First-principles data

hybrid DFT (HSE06) predicts that Pt2Zn [#227] has a DOS near EF (about ±0.2 eV) of 0.709 states/eV per atom. HSE06@PBE gives anatase-type SnO2 [I41/amd] a calculated smallest direct gap of 3.697 eV. In the lab, SnO2 (tetragonal, P42/mnm) shows a band gap of 3.6 eV. DFT-PBEsol gives CaO7V2Zn [#5] an εs of 14.1. DFT-PBEsol gives AgPd3Sc2 [#99] a DOS near EF (about ±0.2 eV) of 0.609 states/eV per atom. hybrid DFT (HSE06) predicts that Au3Bi2KRb2 [#166] ([0001]–[11-20] shear strain: +4.5%) has a mean nearest-neighbour distance of 3.125 Å, a minimum first-shell distance around Rb of 3.593 Å and a largest Rb–ligand distance in the first coordination shell of 4.354 Å. DFT (r2SCAN) gives Cl3CuFeI [#1] (remark: not the ground state; doubtful: it includes the strain energy of another functional's geometry) a ΔHf of -0.84 eV per atom. DFT-PBEsol predicts that Hf2O6PbSr [#123] (external pressure of 6 GPa) has a cell volume per atom of 13.4 A^3/atom. DFT-PBEsol gives Cd7Ir3 [#229] (biaxial ε∥ = -1.5%, (111) plane) a cell volume per atom of 20.2 A^3/atom. r2SCAN+D3(BJ) predicts that SSeSi [#25] has a cell volume per atom of 22.8 A^3/atom. hybrid DFT (HSE06) predicts that Hf5Fe4Ge [P4/mmm] has a calculated bandgap of 0.00 eV. MACE-MPA-0+D3(BJ) (machine-learned potential) predicts that GeS4Se6Sn4 [#156] (uniaxial [0001] strain of +1.2%) has an E_strained − E_unstrained of 0.340 meV/atom and a σ_uniaxial (tensile > 0) of 0.377 GPa. hybrid DFT (HSE06) predicts that Br5Cs2HfI [#107] (biaxial ε∥ = -1%, (110) plane) (remark: doubtful) has an electron effective mass m* of 1.50 m0.